Calculated properties

We ran DFT (r2SCAN) on an O atom (bonded to 2 In and 1 Ga at 1.87 to 2.10 Å) (the higher in coupling of 2 such) in amorphous InGaO_x (In/Ga = 2/1) (defect-free, quenched sample 6) (remark: such values missed their lab check; a learned potential made the glass) and found that its ¹⁷O quadrupole coupling constant (C_Q) is 4.63 MHz and its η_Q is 0.58.
We ran DFT (r2SCAN) on an O atom (bonded to 1 Ga and 2 Zn; 3.90 Å from the defect) at an O vacancy holding one H (charge -1; as H on metal; the missing O was bonded to 2 Ga and 2 Zn; nearest metals Ga at 1.8 Å, Zn at 2.1 Å, Zn at 2.1 Å, Ga at 2.4 Å and Ga at 3.3 Å) in amorphous GaZnO_x (Ga/Zn = 2/1) (remark: not checked against measurements; a learned potential made the glass; metals trap two of the electrons; includes a lasting rearrangement of the glass; without the cell's charged background, about 0.2 eV higher per unit of positive charge; with the core hole its sign may differ) and found that its initial-state O 1s binding energy relative to the average for oxygen in the defect-free film is -0.42 eV and its O 1s BE shift (initial state only, same atom, defective minus pristine) is -0.50 eV.